According to ωB97M-V/SMD//B3LYP-D4 with no outer waters, the aqueous conversion of C6H6O7²⁻ (singlet, closed by a hydrogen bond from an acidic OH to another of its oxygens, protonated at alcohol O and carboxyl O) to C6H6O7²⁻ (singlet, protonated at alcohol O and carboxyl O) (ligand, in any protonation state: citrate) (remark: not checked against measurements) has a standard Gibbs energy change at 25 °C of 19.9 kJ/mol.

At the LC-ωPBE-D3(BJ)/SMD//B3LYP-D4 with no outer waters level, the aqueous conversion of C4H5O5⁻ (singlet, closed by a hydrogen bond from an acidic OH to another of its oxygens, protonated at alcohol O and carboxyl O) to C4H5O5⁻ (singlet, protonated at alcohol O and carboxyl O) (ligand, in any protonation state: L-malate) (remark: not checked against measurements) shows a standard Gibbs energy change at 25 °C of 16.8 kJ/mol.

According to LC-ωPBE-D3(BJ)/SMD//B3LYP-D4 with no outer waters, the aqueous conversion of [Ga(HO2)3(H2O)2] (trigonal bipyramidal, singlet, ligand bound by 3 O, protonated at O ×3) to [Ga(HO2)2(H2O2)(OH)(H2O)] (trigonal bipyramidal, singlet, ligand bound by 2 O and 1 OH, protonated at O ×3 and coordinated O) (balanced by liquid water; ligand, in any protonation state: peroxide) (remark: not checked against measurements) has a standard Gibbs energy change at 25 °C of 3.2 kJ/mol.

According to ωB97M-V/SMD//B3LYP-D4 with 12 explicit outer waters and a learned potential's vibrations, the aqueous conversion of [Cd(C3H4N2)(OH)(H2O)4]⁺ (octahedral, singlet, ligand bound by 1 ring N, protonated at ring N) to [Cd(C3H4N2)(OH)(H2O)3]⁺ (trigonal bipyramidal, singlet, ligand bound by 1 ring N, protonated at ring N) (balanced by liquid water; ligand, in any protonation state: imidazole) (remark: not checked against measurements; unsure by about 10 kJ/mol) has a standard Gibbs energy change at 25 °C of 10.0 kJ/mol.

At the r2SCAN-D4/SMD//B3LYP-D4 with no outer waters level, the aqueous conversion of [Ge(C4H4O6)(OH)2(H2O)] (trigonal bipyramidal, singlet, ligand bound by 1 alcohol O and 1 carboxyl O, protonated at alcohol O and carboxyl O) to [Ge(C4H5O6)(OH)3] (tetrahedral, singlet, ligand bound by 1 alcohol O, protonated at alcohol O and carboxyl O ×2) (balanced by liquid water; ligand, in any protonation state: L-tartrate) (remark: not checked against measurements) shows a standard Gibbs energy change at 25 °C of 13.3 kJ/mol.

According to LC-ωPBE-D3(BJ)/SMD//B3LYP-D4 with no outer waters, the aqueous conversion of [RuO2F2(OH)]⁻ (trigonal bipyramidal, triplet) to [RuO2F2(OH)]⁻ (trigonal bipyramidal, singlet) (remark: not checked against measurements) has a standard Gibbs energy change at 25 °C of 17.1 kJ/mol.

At the r2SCAN-D4/SMD//B3LYP-D4 with no outer waters level, the aqueous conversion of [Zn(NH3)2(OH)(H2O)2]⁺ (trigonal bipyramidal, singlet) to [Zn(NH3)2(OH)(H2O)]⁺ (tetrahedral, singlet) (equation balanced using liquid H2O) (remark: not checked against measurements) shows a standard Gibbs energy change at 25 °C of -4.5 kJ/mol.

According to LC-ωPBE-D3(BJ)/SMD//B3LYP-D4 with no outer waters, the aqueous conversion of [Cu(CH4N2O)(H2O)2]⁺ (distorted T-shaped, singlet, ligand bound by 1 carbonyl O) to [Cu(CH4N2O)(H2O)]⁺ (linear, singlet, ligand bound by 1 carbonyl O) (balanced by liquid water; ligand, in any protonation state: urea) (remark: not checked against measurements) has a standard Gibbs energy change at 25 °C of -8.0 kJ/mol.

According to LC-ωPBE-D3(BJ)/SMD//B3LYP-D4 with no outer waters, the aqueous conversion of [Al(HCO3)(OH)(H2O)4]⁺ (octahedral, singlet, ligand bound by 1 O, protonated at O) to [Al(CO3)(H2O)4]⁺ (octahedral, singlet, ligand bound by 2 O) (balanced by liquid water; ligand, in any protonation state: carbonate) (remark: not checked against measurements) has a standard Gibbs energy change at 25 °C of 9.1 kJ/mol.

According to ωB97M-V/SMD//B3LYP-D4 with 12 explicit outer waters and a learned potential's vibrations, the aqueous conversion of [Bi(H2PO4)(H2O)7]²⁺ (dodecahedral, singlet, ligand bound by 1 phosphoryl O, protonated at phosphoryl O ×2) to [Bi(H2PO4)(H2O)6]²⁺ (pentagonal bipyramidal, singlet, ligand bound by 1 phosphoryl O, protonated at phosphoryl O ×2) (balanced by liquid water; ligand, in any protonation state: phosphate) (remark: not checked against measurements; unsure by about 10 kJ/mol) has a standard Gibbs energy change at 25 °C of 10.0 kJ/mol.

According to ωB97M-V/SMD//B3LYP-D4 with 12 explicit outer waters and a learned potential's vibrations, the aqueous conversion of [Hf(C6H5O7)(OH)(H2O)3] (capped trigonal prismatic, singlet, ligand bound by 1 alcohol O and 2 carboxyl O, protonated at carboxyl O) to [Hf(C6H5O7)(OH)(H2O)4] (square antiprismatic, singlet, ligand bound by 1 alcohol O and 2 carboxyl O, protonated at carboxyl O) (balanced by liquid water; ligand, in any protonation state: citrate) (remark: not checked against measurements; unsure by about 10 kJ/mol) has a standard Gibbs energy change at 25 °C of 3.0 kJ/mol.

According to PBE0-D3(BJ)/SMD//B3LYP-D4 with no outer waters, the aqueous conversion of [Zn(NH3)2(H2O)4]²⁺ (octahedral, singlet) to [Zn(NH3)2(H2O)3]²⁺ (trigonal bipyramidal, singlet) (equation balanced using liquid H2O) (remark: not checked against measurements) has a standard Gibbs energy change at 25 °C of -10.3 kJ/mol.

At the LC-ωPBE-D3(BJ)/SMD//B3LYP-D4 with no outer waters level, the aqueous conversion of [Al(C6H6O7)(H2O)3]⁺ (octahedral, singlet, ligand bound by 1 alcohol OH and 2 carboxyl O, protonated at carboxyl O and coordinated alcohol O) to [Al(C6H6O7)(H2O)4]⁺ (octahedral, singlet, ligand bound by 1 alcohol O and 1 carboxyl O, protonated at carboxyl O ×2) (balanced by liquid water; ligand, in any protonation state: citrate) (remark: not checked against measurements) shows a standard Gibbs energy change at 25 °C of 21.1 kJ/mol.

At the PBE0-D3(BJ)/SMD//B3LYP-D4 with no outer waters level, the aqueous conversion of [Cu(H2PO4)2(H2O)4] (octahedral, doublet, ligand bound by 2 phosphoryl O, protonated at phosphoryl O ×4) to [Cu(H2PO4)2(H2O)3] (square pyramidal, doublet, ligand bound by 2 phosphoryl O, protonated at phosphoryl O ×4) (balanced by liquid water; ligand, in any protonation state: phosphate) (remark: not checked against measurements) shows a standard Gibbs energy change at 25 °C of -5.6 kJ/mol.

According to LC-ωPBE-D3(BJ)/SMD//B3LYP-D4 with no outer waters, the aqueous conversion of [B(O2)(OH)3]²⁻ (tetrahedral, singlet, ligand bound by 1 O) to [BO2(HO2)]²⁻ (trigonal planar, singlet, ligand bound by 1 O, protonated at O) (balanced by liquid water; ligand, in any protonation state: peroxide) (remark: not checked against measurements) has a standard Gibbs energy change at 25 °C of 7.2 kJ/mol.

According to LC-ωPBE-D3(BJ)/SMD//B3LYP-D4 with no outer waters, the aqueous conversion of [B(C2O4)(OH)(H2O)] (tetrahedral, singlet, ligand bound by 2 carboxyl O) to [B(C2HO4)(OH)2(H2O)] (tetrahedral, singlet, ligand bound by 1 carboxyl O, protonated at carboxyl O) (balanced by liquid water; ligand, in any protonation state: oxalate) (remark: not checked against measurements) has a standard Gibbs energy change at 25 °C of 38.4 kJ/mol.

At the LC-ωPBE-D3(BJ)/SMD//B3LYP-D4 with no outer waters level, the aqueous conversion of [MoCl(OH)3(H2O)2] (distorted octahedral, triplet) to [MoCl(OH)3(H2O)] (trigonal bipyramidal, triplet) (equation balanced using liquid H2O) (remark: not checked against measurements) shows a standard Gibbs energy change at 25 °C of -2.6 kJ/mol.

According to LC-ωPBE-D3(BJ)/SMD//B3LYP-D4 with no outer waters, the aqueous conversion of [Ta(C4H2O4)(OH)3(H2O)] (octahedral, singlet, ligand bound by 2 carboxyl O) to [Ta(C4H3O4)(OH)4(H2O)] (octahedral, singlet, ligand bound by 1 carboxyl O, protonated at carboxyl O) (balanced by liquid water; ligand, in any protonation state: maleate) (remark: not checked against measurements) has a standard Gibbs energy change at 25 °C of 6.5 kJ/mol.

According to r2SCAN-D4/SMD//B3LYP-D4 with no outer waters, the aqueous conversion of [Ti(C6H4O2)(OH)3(H2O)]⁻ (distorted octahedral, singlet, ligand bound by 2 phenolic O) to [Ti(C6H4O2)(OH)3]⁻ (trigonal bipyramidal, singlet, ligand bound by 2 phenolic O) (balanced by liquid water; ligand, in any protonation state: catecholate) (remark: not checked against measurements) has a standard Gibbs energy change at 25 °C of -4.0 kJ/mol.

At the PBE0-D3(BJ)/SMD//B3LYP-D4 with no outer waters level, the aqueous conversion of [Y(C6H4O2)(H2O)7]⁺ (capped square antiprismatic, singlet, ligand bound by 2 phenolic O) to [Y(C6H4O2)(H2O)5]⁺ (pentagonal bipyramidal, singlet, ligand bound by 2 phenolic O) (balanced by liquid water; ligand, in any protonation state: catecholate) (remark: not checked against measurements) shows a standard Gibbs energy change at 25 °C of -21.1 kJ/mol.

According to PBE0-D3(BJ)/SMD//B3LYP-D4 with no outer waters, the aqueous conversion of [Ca(C3H2O4)(H2O)7] (square antiprismatic, singlet, ligand bound by 1 carboxyl O) to [Ca(C3H2O4)(H2O)6] (capped trigonal prismatic, singlet, ligand bound by 1 carboxyl O) (balanced by liquid water; ligand, in any protonation state: malonate) (remark: not checked against measurements) has a standard Gibbs energy change at 25 °C of -4.2 kJ/mol.

At the PBE0-D3(BJ)/SMD//B3LYP-D4 with no outer waters level, the aqueous conversion of [TiCl(H2O)5]³⁺ (octahedral, singlet) to [TiCl(H2O)6]³⁺ (pentagonal bipyramidal, singlet) (equation balanced using liquid H2O) (remark: not checked against measurements) shows a standard Gibbs energy change at 25 °C of 5.9 kJ/mol.

At the ωB97M-V/SMD//B3LYP-D4 with 12 explicit outer waters and a learned potential's vibrations level, the aqueous conversion of [Hg(NH2OH)(H2O)5]²⁺ (octahedral, singlet, ligand bound by 1 amine N, protonated at O on N) to [Hg(NH2OH)(H2O)3]²⁺ (seesaw, singlet, ligand bound by 1 amine N, protonated at O on N) (balanced by liquid water; ligand, in any protonation state: hydroxylamine) (remark: not checked against measurements; unsure by about 10 kJ/mol) shows a standard Gibbs energy change at 25 °C of 3.0 kJ/mol.

According to PBE0-D3(BJ)/SMD//B3LYP-D4 with no outer waters, the aqueous conversion of [Pb(HO2)(H2O)4]⁺ (roughly square pyramidal, singlet, ligand bound by 1 O, protonated at O) to [Pb(HO2)(H2O)2]⁺ (trigonal pyramidal, singlet, ligand bound by 1 O, protonated at O) (balanced by liquid water; ligand, in any protonation state: peroxide) (remark: not checked against measurements) has a standard Gibbs energy change at 25 °C of -13.3 kJ/mol.